First-principles data

Q: What does ωB97M-V/SMD//B3LYP-D4 with 12 explicit outer waters and a learned potential's vibrations give for the aqueous conversion of [Bi(C4H4O6)(H2O)5]⁺ (pentagonal bipyramidal, singlet, ligand bound by 1 alcohol O and 1 carboxyl O, protonated at alcohol O and carboxyl O) to [Bi(C4H4O6)(H2O)6]⁺ (dodecahedral, singlet, ligand bound by 1 alcohol O and 1 carboxyl O, protonated at alcohol O and carboxyl O) (balanced by liquid water; ligand, in any protonation state: L-tartrate) (remark: not checked against measurements; unsure by about 10 kJ/mol)?
A: The ΔG°(25 °C) is 5.0 kJ/mol.

Task: estimate the ωB97M-V/SMD//B3LYP-D4 with no outer waters result for the aqueous conversion of [Cu(C3H6NO2)(H2O)] (distorted T-shaped, singlet, ligand bound by 1 amine N and 1 carboxyl O) to [Cu(C3H6NO2)(H2O)2] (T-shaped, singlet, ligand bound by 1 amine N) (balanced by liquid water; ligand, in any protonation state: L-alaninate) (remark: not checked against measurements).
Answer: ΔG°(25 °C) 17.0 kJ/mol

Task: estimate the LC-ωPBE-D3(BJ)/SMD//B3LYP-D4 with no outer waters result for the aqueous conversion of [In(C2H7NO)2(H2O)2]³⁺ (distorted octahedral, singlet, ligand bound by 2 alcohol OH and 2 amine N, protonated at coordinated alcohol O ×2) to [In(C2H7NO)(C2H8NO)(OH)(H2O)3]³⁺ (octahedral, singlet, ligand bound by 1 alcohol OH and 1 amine N, protonated at alcohol O, amine N and coordinated alcohol O) (balanced by liquid water; ligand, in any protonation state: ethanolamine) (remark: not checked against measurements).
Answer: ΔG°(25 °C) 32.1 kJ/mol

Task: estimate the LC-ωPBE-D3(BJ)/SMD//B3LYP-D4 with no outer waters result for the aqueous conversion of [Bi(NH3)3(H2O)3]³⁺ (roughly octahedral, singlet) to [Bi(NH3)3(H2O)2]³⁺ (square pyramidal, singlet) (any H2O consumed or released counted as liquid water) (remark: not checked against measurements).
Answer: ΔG°(25 °C) 0.9 kJ/mol

Q: What does r²SCAN-D4/SMD//B3LYP-D4 with no outer waters give for the aqueous conversion of [Zn(C4H5NO4)(H2O)3] (octahedral, singlet, ligand bound by 1 amine N and 2 carboxyl O) to [Zn(C4H5NO4)(H2O)2] (square pyramidal, singlet, ligand bound by 1 amine N and 2 carboxyl O) (balanced by liquid water; ligand, in any protonation state: L-aspartate) (remark: not checked against measurements)?
A: The ΔG°(25 °C) is 9.7 kJ/mol.

Q: What does LC-ωPBE-D3(BJ)/SMD//B3LYP-D4 with no outer waters give for the aqueous conversion of [Ta(C3H2O4)(C3H3O4)(OH)2(H2O)] (distorted octahedral, singlet, ligand bound by 3 carboxyl O, protonated at carboxyl O) to [Ta(C3H2O4)(C3H3O4)(OH)2] (octahedral, singlet, ligand bound by 4 carboxyl O, protonated at carboxyl O) (balanced by liquid water; ligand, in any protonation state: malonate) (remark: not checked against measurements)?
A: The ΔG°(25 °C) is -19.0 kJ/mol.

Q: What does PBE0-D3(BJ)/SMD//B3LYP-D4 with no outer waters give for the aqueous conversion of [ZnF(OH)(H2O)3] (trigonal bipyramidal, singlet) to [ZnF(OH)(H2O)2] (tetrahedral, singlet) (any H2O consumed or released counted as liquid water) (remark: not checked against measurements)?
A: The ΔG°(25 °C) is -8.1 kJ/mol.

Q: What does r²SCAN-D4/SMD//B3LYP-D4 with no outer waters give for the aqueous conversion of [Ni(H2P2O7)(H2O)5] (octahedral, triplet, ligand bound by 1 phosphoryl O, protonated at phosphoryl O ×2) to [Ni(H2P2O7)(H2O)4] (octahedral, triplet, ligand bound by 2 phosphoryl O, protonated at phosphoryl O ×2) (balanced by liquid water; ligand, in any protonation state: pyrophosphate) (remark: not checked against measurements)?
A: The ΔG°(25 °C) is -6.8 kJ/mol.

Q: What does PBE0-D3(BJ)/SMD//B3LYP-D4 with no outer waters give for the aqueous conversion of [SbF3(H2O)2] (roughly square pyramidal, singlet) to [SbF3] (trigonal pyramidal, singlet) (balanced by liquid water) (remark: not checked against measurements)?
A: The ΔG°(25 °C) is -6.6 kJ/mol.

Task: estimate the PBE0-D3(BJ)/SMD//B3LYP-D4 with no outer waters result for the aqueous conversion of [Si(C6H5O3)(OH)4]⁻ (trigonal bipyramidal, singlet, ligand bound by 1 phenolic O) to [SiO(C6H5O3)(OH)2]⁻ (tetrahedral, singlet, ligand bound by 1 phenolic O) (balanced by liquid water; ligand, in any protonation state: maltolate) (remark: not checked against measurements).
Answer: ΔG°(25 °C) 1.9 kJ/mol

Q: What does ωB97M-V/SMD//B3LYP-D4 with 12 explicit outer waters and a learned potential's vibrations give for the aqueous conversion of [TaF(OH)5]⁻ (octahedral, singlet) to [TaF(OH)5(H2O)]⁻ (pentagonal bipyramidal, singlet) (any H2O consumed or released counted as liquid water) (remark: not checked against measurements; unsure by about 10 kJ/mol)?
A: The ΔG°(25 °C) is 27.0 kJ/mol.

Task: estimate the r²SCAN-D4/SMD//B3LYP-D4 with no outer waters result for the aqueous conversion of [Ti(SO4)2(H2O)4] (pentagonal bipyramidal, singlet, ligand bound by 3 sulfuryl O) to [Ti(HSO4)2(OH)2(H2O)2] (octahedral, singlet, ligand bound by 2 sulfuryl O, protonated at sulfuryl O ×2) (balanced by liquid water; ligand, in any protonation state: sulfate) (remark: not checked against measurements).
Answer: ΔG°(25 °C) 9.3 kJ/mol